Simulation summary

* FeIr₂Co in Pmmn, #59: LDA calculated band-gap energy 0.00 eV
* MgNi₂O₃ in Immm, #71: HSE06 calculated band-gap energy 3.54 eV
* V2Al in I4/mmm, on the lattice of Nb2Al: r²SCAN calculated band-gap energy 0.00 eV
* W₂Mo₂SeTe₇ in P3m1, #156, uniaxially strained by +2% along [11̄00], zero transverse strain: GW (G0W0 from r2SCAN) calculated band-gap energy 0.69 eV
* SrNiCuZn in R3m, #160: optB88-vdW calculated band-gap energy 0.00 eV
* Cd₄HgZnTe₆ in P3m1, #156, uniaxial [0001] strain of +1%: B3LYP calculated band-gap energy 1.34 eV
* MgAu₂SiS₄ in I4̄2m, #121: PBEsol calculated band-gap energy 0.51 eV
* Cu2SiS2Te in Imm2, on the lattice of Cu2GeS2Te: PBEsol calculated band-gap energy 0.54 eV